Simulation summary

According to r²SCAN+rVV10 with HSE06 band edges, cubic C(111) with a hexagonal MoSe₂(0001) overlayer has a valence offset (film less substrate) of 1.07 eV and a conduction offset (film less substrate) of -2.83 eV.

According to r²SCAN+rVV10 with HSE06 band edges, CuPd(110) on La2SiO5(−101) (X1 oxyorthosilicate structure) has an electron barrier of 3.13 eV.

At the r²SCAN level, amorphous SiO₂/largely crystalline HfO₂ with an oxide layer of 3.6×10¹⁴ cations/cm², of which 50% are Al and 50% are Be (remark: a learned potential made the glass; this method failed its lab check) shows a threshold shift of 0.135 V, an added thickness of 0.804 Å and an energy per cation from its crystalline oxide of 0.608 eV.

According to r²SCAN+rVV10 with HSE06 band edges, PtTe₂/HfSe₂ bilayer (remark: unreliable, as it has next to no gap) has an electron barrier from the lower sheet into the upper of 0.701 eV.

According to r²SCAN+rVV10, P4/nmm LaOF(100) on monolayer MoSe2 (remark: an idealized interface; this method failed its lab check) has an inverse interface capacitance with frozen ions of 6.7 m²/F and an added equivalent oxide thickness with frozen ions of 2.3 Å.

According to r²SCAN+rVV10 with HSE06 band edges, Pm-3m Rb3AuO(100) on Fm-3m MgS(100) has a valence offset (film less substrate) of 0.81 eV and a conduction offset (film less substrate) of -2.05 eV.

According to r²SCAN with HSE06 band edges, CoSi in contact with Si(110), with Cl segregated at the interface (remark: this method failed its lab check) has an electron barrier of 0.48 eV and a hole barrier of 0.64 eV.

According to r²SCAN with HSE06 band edges, ZrCu₅ in contact with AlN(0001) (remark: this method failed its lab check) has an electron barrier of 3.12 eV and a hole barrier of 2.49 eV.

At the r²SCAN+rVV10 level, a tetragonal Pt₂Si(101)/bixbyite Gd₂O₃(110) stack (remark: this method failed a lab check: work of separation) shows a work of separation of 1.30 J/m².

At the r²SCAN+rVV10 level, a cubic TiIr₃(111)/hexagonal BeO(0001)A stack shows a shortest distance across of 1.94 Å and an interface dipole of 0.14 eV.

At the r²SCAN+rVV10 level, the LiF(110)/Ni(001) interface shows a spacing of 2.19 Å.

At the r²SCAN+rVV10 level, the Al-ended LiAlO₂(101)/Ta(110) interface shows a spacing of 1.94 Å.

At the r²SCAN+rVV10 level, P-6m2 WN(10-10) on Cmcm Sr2Ta2O7(010) (remark: this method failed a lab check: work of separation) shows a work of separation of 1.27 J/m².

According to r²SCAN, HfSiO₄ with a crystalline NbTaC₂ metal gate, with 7 interfacial O atoms per nm² (remark: a learned potential made the glass) has a work function of the parted electrode of 5.084 eV.

At the r²SCAN with HSE06 band edges level, HfO₂ with a largely disordered PdZr metal gate (remark: a learned potential made the glass; doubtful) shows a hole barrier of 4.236 eV.

At the r²SCAN+rVV10 level, Pm-3m NdZn(100) on I41/amd ThCl4(001) shows a shortest distance across of 2.81 Å and an interface dipole of -0.93 eV.

At the r²SCAN level, Pd₃Sn in contact with 6H-SiC(0001) shows an interface energy of 1.01 J/m².

At the r²SCAN+rVV10 level, a B2 YbIn(110)/cubic C(110) stack shows a shortest distance across of 2.27 Å.

At the r²SCAN+rVV10 with HSE06 band edges level, the La₂O₃(0001)/CuPd(110) interface shows an electron barrier of 2.72 eV.

According to r²SCAN with HSE06's opening, amorphous SiO2/largely crystalline HfO2 with an oxide layer of 75% Ge and 25% Pr (remark: a learned potential made the glass; 4f levels left out) has a calculated slab gap of 4.865 eV.

At the HSE06 + SOC level, the In₀.₃₇₅Al₀.₆₂₅Sb–AlSb heterointerface on In₀.₃₁₂₅Ga₀.₆₈₇₅Sb(001) shows an electron barrier from the first layer into the second of -0.027 eV, a hole barrier from the first layer into the second of 0.179 eV, a calculated first layer's gap of 1.256 eV and a calculated second layer's gap of 1.408 eV.

At the r²SCAN+rVV10 level, R-3c Ti2O3(0001) on P21/c As2Se3(010) shows a shortest distance across of 2.54 Å and an interface dipole of -0.84 eV.

At the HSE06 with r²SCAN's spin-orbit shift level, ZrSSe on MoTe2 (remark: unreliable, as it has next to no gap) shows a calculated lower sheet's gap of 1.367 eV and a calculated upper sheet's gap of 1.376 eV.

According to r²SCAN with HSE06 band edges, YAu in contact with GaN(101̄0) (remark: this method failed its lab check) has an electron barrier of 0.46 eV and a hole barrier of 2.69 eV.

At the r²SCAN+rVV10 with HSE06 band edges level, B1 MgO(100) with a tetragonal PbTiO₃(210) overlayer shows a valence offset (film less substrate) of 1.31 eV and a conduction offset (film less substrate) of -2.53 eV.

According to r²SCAN+rVV10 with HSE06 band edges, the β-gallia-type Ga₂O₃(100)/Pt(001) interface has an electron barrier of 1.15 eV. As measured, Pt on Ga2O3 (β) has a Schottky barrier for electrons of 1.13 eV (single crystal, blade-shaped sidewall after metal-assisted chemical etching, oxygen-deficient surface (O/Ga 1.08)).

According to r²SCAN+rVV10 with HSE06 band edges, I-42d CuAlSe2(110) on R3m InSe(0001) has a valence offset (film less substrate) of -0.46 eV and a conduction offset (film less substrate) of 0.73 eV.

At the r²SCAN with HSE06 band edges level, Lu on InGaP2(110) (remark: this method failed a lab check: a barrier's change between two contacts on one III–V crystal; this method failed a lab check: a barrier's change between two nitrides or other such compounds on Si or Ge) shows an electron barrier of 0.69 eV and a hole barrier of 1.05 eV.

According to HSE06 + SOC, the In₀.₆₈₇₅Ga₀.₃₁₂₅P–InP heterointerface on InP(001) has an electron barrier from the first layer into the second of -0.075 eV, a hole barrier from the first layer into the second of 0.130 eV, a calculated first layer's gap of 1.329 eV and a calculated second layer's gap of 1.384 eV.

At the r²SCAN+rVV10 with HSE06 band edges level, a MgCu2-type YNi₂(111) contact on orthorhombic Ag₂SeO₄(001) (remark: this method failed a lab check: a barrier's change between two metals on one substrate) shows an electron barrier of -0.13 eV and a hole barrier of 2.16 eV.

According to r²SCAN+rVV10 with HSE06 band edges, cubic ZnSe₂(100) with a tetragonal GeO₂(100) overlayer has a valence offset (film less substrate) of -3.11 eV and a conduction offset (film less substrate) of -1.02 eV.

At the r²SCAN+rVV10 with HSE06 band edges level, the tetragonal zirconia-type ZrO₂(101)/Ag(111) interface shows an electron barrier of 1.56 eV.